Simulation summary

reaction Si2H6* → SiH3SiH2* + H* on Si-terminated IrSi(011) (axes b < a < c) precovered with 4.4 PF3 per nm², in-plane cell area 1.57 nm²
functional: RPBE//rev-vdW-DF2
remark: the saddle has no imaginary mode on a rigid slab; any barrier to entering the layer is left out; the top lies below the separated reactants or products
energy of the transition state relative to the gas-phase reactant: 0.94 eV

reaction Ni(Me-amd)2* → Ni(Me-amd)* + Me-amd* on Ni/Si-terminated NiSi(111) precovered with 5.2 Cl per nm², 1.54 nm² cell, Me-amd: N,N'-dimethylacetamidinate
functional: optB88-vdW//rev-vdW-DF2
remark: the same calculation in rev-vdW-DF2 missed its lab check on clean surfaces' barriers; the saddle has no imaginary mode on a rigid slab; the surface itself rearranges; the layer rearranges into a higher form than its reference, and a lower one may exist; the search may have missed a lower arrangement of the layer
energy of the transition state relative to the gas-phase reactant: -3.99 eV
energy of the transition state less that on the clean surface, both relative to the gas: 0.76 eV

reaction N2* → 2 N* on Si-terminated NbSi2(10-12) precovered with 5.9 N per nm², in-plane cell area 1.53 nm²
functional: r2SCAN+rVV10//rev-vdW-DF2
remark: the same calculation in rev-vdW-DF2 missed its lab check on clean surfaces' barriers; the surface itself rearranges; counts from the reactant's rearranged layer
energy of the transition state relative to the gas-phase reactant: 0.52 eV
energy of the transition state less that on the clean surface, both relative to the gas: 0.29 eV

breakup of surface-bound Rh(CH2CHCH2)3 into adsorbed Rh(CH2CHCH2)2 and CH2CHCH2 fragments on the (211) face of rhodium already carrying 7.9 NH per square nanometer, in-plane cell area 1.78 nm²
functional: r2SCAN+rVV10//rev-vdW-DF2
remark: the same calculation in rev-vdW-DF2 missed its lab check on clean surfaces' barriers; the slab's lower magnetic state isn't used
energy of the transition state relative to the gas-phase reactant: -2.11 eV